Calculated properties

We ran CHGNet 0.3.0 (machine-learned potential) on TiTaNbC3 in I4mm, tetragonal ((001) biaxial strain, ε = -0.8%) and found that its atomic volume is 10.9 Å^3/atom.

When TaNbO5 in Pmm2 (+3.6% shear strain between [100] and [010]) is calculated with MACE-MPA-0 (machine-learned potential), the strain energy is 1.393 meV atom⁻¹ and the shear stress is 0.845 GPa.

We ran PBE on niobyl phosphate in Cc, monoclinic (remark: doubtful: the cell's symmetry or starting geometry may have kept it from a lower structure) and found that its ρ is 4.030 g/cm3, its mean NN distance is 1.693 Å, its lattice parameter a is 12.16 Å, its cell parameter along the b axis is 5.563 Å, its length of lattice vector c is 5.190 Å and its lattice angle β of the conventional cell is 106.8 °.

We ran CHGNet 0.3.0 (machine-learned potential) on Pb3Ti3WO12 in R3, rhombohedral and found that its atomic volume is 18.4 Å^3/atom.

When In2Ga2PSb3 in R3m, rhombohedral is calculated with PBEsol (remark: doubtful: it includes the strain energy of another functional's geometry), the E_form is -0.05 eV/atom.

When BaCaNb2O6 in P4/mmm, tetragonal ((001) biaxial strain, ε = -4.5%) is calculated with PBEsol, the ε⊥ (normal to the (001) plane) is 2.726 %.

When Ga2AlAs2Sb in Cm, monoclinic is calculated with HSE06, the calculated direct band gap is 1.151 eV.

We ran rev-vdW-DF2 on Ge3SO6 in Cmcm, orthorhombic (P = 1 GPa) and found that its lattice parameter a is 9.767 Å, its cell parameter along the b axis is 10.82 Å, its length of lattice vector c is 5.480 Å, its ρ is 3.966 g/cm3, its mean NN distance is 1.763 Å and its distance from germanium to the closest atom in its first coordination shell is 1.994 Å.